First-principles data

wurtzite aluminium nitride, Ti atom occupying an Al lattice site (Ti_Al), charge -1, spin 1, about C3v symmetry, nucleus: N with 3 Al at 1.84 Å and 1 Ti at 2.22 Å, 2.22 Å from the atom with the most spin | DD-PBE0 on HSE06 geometries | isotropic ¹⁴N hfcc: -2.52 MHz | nitrogen-14 anisotropic hyperfine parameter (A∥ − a)/2: -0.33 MHz | ¹⁴N quadrupole coupling constant e²qQ/h: -0.17 MHz | Voronoi spin population of the atom: 0.046 electrons
wurtzite GaN in P63mc, Li on Ga's site next to interstitial H, charge 0, spin 1/2, about Cs symmetry, nucleus: N with 3 Ga at 1.94 to 1.98 Å and 1 Li at 2.12 Å, with the most spin | PBEsol on HSE06 geometries | isotropic ¹⁴N hfcc: 11.2 MHz | nitrogen-14 anisotropic hyperfine parameter (A∥ − a)/2: 19.0 MHz | ¹⁴N quadrupole coupling constant e²qQ/h: 1.16 MHz | Voronoi spin population of the atom: 0.411 electrons